{"formula": "HfO2 (amorphous, 6.7 surface OH per nm²)", "case": "N atom (in C6H18N3Zr; bonded to 2 C and Zr; one of 3 alike) of the adsorbed product of the step O-H* + Zr(NMe2)4 → O-Zr(NMe2)3* + HNMe2, surface coverage 0.84 nm⁻²", "xc": "r2SCAN on r2SCAN+rVV10 geometries", "remark": "one small patch, and a learned potential made the glass; the product may have lower forms", "atoms-in-molecules (AIM) charge on N in the ground state [e]": -1.30, "Bader charge of N with the core hole (hole charge included) [e]": -1.22, "Bader electrons gained by the adsorbate upon core-hole creation (overestimates the charge transfer)": 0.15, "spread of initial-state N 1s binding-energy shifts over like sites (maximum minus minimum) [eV]": 0.14}
{"formula": "a free-standing (101) film of 8 cation layers cut from polar orthorhombic (Pca21) Hf0.5Zr0.5O2", "case": "polar axis c, Hf and Zr in alternate planes, with 1 NH3 taken up on each face per 37 Å² cell", "xc": "r2SCAN on r2SCAN+rVV10 geometries", "remark": "not checked against measurements; includes the effect of the field from its faces' net charge; it may have no barrier to the lower form; only metastable", "slab energy in excess of the bulk crystal and free NH3 at 0 K, divided by the total area of both surfaces [J m⁻²]": 1.247, "total energy referenced to the bulk monoclinic (P21/c) crystal and isolated NH3 molecules at T = 0 K [meV per cation]": 412.6}
{"formula": "a-SiO2 terminated by OH at an areal density of 4.1 nm⁻²", "case": "band of the antisymmetric Si-O stretch of O bonded to C and Si (mixed with the O-C stretch of CH3 bonded to O; one mode per cell) at the reacting site after the step O-H* + SiPh(OMe)3 → O-SiPh(OMe)2* + MeOH, cell covering 1.5 square nanometres", "xc": "r2SCAN+rVV10", "remark": "such values missed their lab check in r2SCAN+rVV10; one small patch, and a learned potential made the glass; the product may have lower forms", "harmonic wavenumber [1/cm]": 843, "harmonic frequency with H replaced by D [1/cm]": 804}
{"formula": "clean Si(111)-(2×2) adatom reconstruction", "case": "reaction SbCl3(g) → SbCl2* + Cl* (dissociative adsorption; SbCl2 goes to the Si rest atom and Cl to the Si adatom) at an adatom and the nearest rest atom (bare Si and bare Si), cell cross-section 1.54 nm² parallel to the surface", "xc": "rev-vdW-DF2//r2SCAN+rVV10", "remark": "r2SCAN+rVV10 missed its lab check on barriers; other bonds change too", "reverse reaction barrier [eV]": 1.03}
{"formula": "Al0.25Ga0.75N/GaN(0001) with the Al0.25Ga0.75N coherently strained to the substrate", "case": "N atom (bonded to 4 Ga at 1.91 to 1.96 Å; 3.2 Å from the defect's centre; 1.6 Å into the GaN from the interface at the Ga face (0001) of GaN) at an N vacancy with added O (charge +1; 1.6 Å into the GaN from the interface at the Ga face (0001) of GaN) in a stack", "xc": "r2SCAN ΔSCF on HSE06 geometries", "remark": "atoms' shifts narrowly missed their lab check; one small model of the interface; the alloy is an ordered stand-in", "ΔE_B(N 1s) with respect to the mean E_B inside the GaN without the defect [eV]": 0.51}
{"formula": "H3PO4 attack on a Ge(OH)3-OSiH3 cluster representing oxidized SiGe with Ge–O bond rupture in aqueous medium", "case": "no added explicit water, 1 mol L⁻¹ etchant, associative reaction path", "xc": "B3LYP-D4/C-PCM", "remark": "this method missed its lab check", "Gibbs free energy increase at 25 °C between the two points that define the ωB97M-V barrier [kJ mol⁻¹]": 42.2}
{"formula": "In-Ga-O in the amorphous phase (In:Ga at. ratio 2:1)", "case": "In atom (neighbours O at 2.02, 2.03, 2.10 and 2.10 Å; nearest metal Ga at 3.14 Å; 2.27 Å from the defect) at an O vacancy (charge +2; the missing O was bonded to 3 In and 1 Ga; nearest metals In at 2.3 Å, Ga at 2.4 Å, In at 2.5 Å, In at 3.2 Å and Ga at 3.5 Å)", "xc": "r2SCAN ΔSCF", "remark": "not checked against measurements; a learned potential made the glass; without the cell's charged background, about 0.2 eV higher per unit of positive charge", "core-electron binding energy shift ΔCEBE of In 3d from the In mean in the defect-free film [eV]": 0.68}
{"formula": "4H-carborundum", "case": "chromium atom occupying a carbon lattice site (Cr_C), 4H structure, k-site C replaced by Cr at 1x10^20 cm^-3, charge-neutral, spin state 2S = 2, relaxed to an off-site interstitial-plus-vacancy-type configuration, average over all directions", "xc": "HSE06 (partly with r2SCAN force constants) + T-matrix and Boltzmann transport", "remark": "the same calculation in r2SCAN missed its lab check; leaves out scattering by the defect's spin or reorientation; from a small supercell, whose images affect the defect strongly", "loss of lattice thermal conductivity (LTC) at 300 K [%]": 65, "excess thermal resistivity at 300 K [m K/kW]": 4.0}